crystal	space group	case	method	result
AgCuInGaTe4	I-4	Te vacancy	HSE06 hybrid DFT	(2+/0) defect level above the top of the valence band 0.11 eV; (2+/0) defect level below the bottom of the conduction band 1.00 eV; acceptor ionization energy (0/1−) 0.80 eV; (0/1−) defect level below the bottom of the conduction band 0.31 eV; (1−/2−) defect level above the top of the valence band 0.94 eV; (1−/2−) defect level below the bottom of the conduction band 0.16 eV
Ba$_2$Zn$_3$As$_2$O$_2$	I4/mmm	(1 0 3) face, a half-occupied layer of ZnO termination above BaZn, from the bulk band edges	HSE06 hybrid DFT	valence band maximum below the vacuum level 3.55 eV